Simulation summary

With r2SCAN+rVV10, we obtain for a slab model of the (0001) surface of RhPd₂ (~14 Å thick ({111} of the parent cubic lattice)) a density of states within about 0.2 eV of the Fermi level of 1.993 states/eV per atom. Calculations on the (010) facet of HfZrTiN₃ (Imm2, No. 44) (8.9 Å slab) with GGA-PBEsol yield a density of states within about 0.2 eV of the Fermi level of 0.454 states/eV per atom. Calculations on the (0001) facet of A7 antimony (11.1 Å slab) with GGA-PBEsol (remark: doubtful) yield a density of states within about 0.2 eV of the Fermi level of 0.076 states/eV per atom. Calculations on cuprostibite (dicopper antimonide) with revPBE yield a density of states within about 0.2 eV of the Fermi level of 0.317 states/eV per atom. With GGA-PBE, we obtain for the (101) facet of SrCo₂Ge₂ (I4/mmm, No. 139) (3.7 Å slab) a density of states within about 0.2 eV of the Fermi level of 1.041 states/eV per atom. With GGA-PBE, we obtain for the (010) facet of MoPt2-type VPt₂ (5.7 Å slab) a density of states within about 0.2 eV of the Fermi level of 1.395 states/eV per atom. Calculations on the (110) facet of B2 nickel monoaluminide (Pm3̄m, No. 221) (10.2 Å slab) with optB86b-vdW yield a density of states within about 0.2 eV of the Fermi level of 0.501 states/eV per atom. Calculations on the (110) facet of VCrAs₂ (Pmc2₁, No. 26) (14.4 Å slab) with GGA-PBEsol yield a density of states within about 0.2 eV of the Fermi level of 0.749 states/eV per atom, a spin polarisation near the Fermi level of -7.62 % and a largest spin moment on one atom of 1.584 μB. With GGA-PBEsol, we obtain for the (101) surface of CoSn2 (I4/mcm) (4.1 Å film) a density of states within about 0.2 eV of the Fermi level of 1.016 states/eV per atom. With GGA-PBEsol, we obtain for HfZrRu₂Sb₂ (R3m, No. 160) a density of states within about 0.2 eV of the Fermi level of 1.284 states/eV per atom. With GGA-PBEsol, we obtain for the (001) facet of WMo₂ (I4/mmm, No. 139) (9.4 Å slab) a density of states within about 0.2 eV of the Fermi level of 0.969 states/eV per atom. Calculations on tetragonal diplatinum silicide with WC yield a density of states within about 0.2 eV of the Fermi level of 0.247 states/eV per atom and a mean Fermi velocity of 10.52 10⁵ m/s.